Computed values

Ba3MoN4 (space group Pbca), point defect C_N by r2SCAN, against HSE06's band edges => E_C − E_D 1.25 eV, energy separation between the deepest defect level and the nearest band edge 1.25 eV, E_A − E_V of the dopant 1.55 eV
GeI2 (space group P-3m1) by r2SCAN+D4 => net magnetization 0.00 μB per atom
Na2HgSiS4 (space group I-4) by r2SCAN => net magnetization 0.00 μB per atom
Zn2NBr (space group Pnma) by HSE06 => cell volume per atom 18.4 Å3/atom
Mg12Sb3AsN4 (space group P4/mmm) by derived from a search for surface states (r2SCAN+rVV10) (remark: may differ on a face or cut of like energy) => bulk bandgap retention at the surface with a semilocal functional 75 %
Hf5BN3 (space group P3m1) by PBEsol => cell volume per atom 13.2 Å3/atom
TaSi4N7 (space group P63mc) by HSE06 => cell volume per atom 11.3 Å3/atom
Ga7Al9SiAs15 (space group R3m) by r2SCAN => E_form -0.49 eV atom⁻¹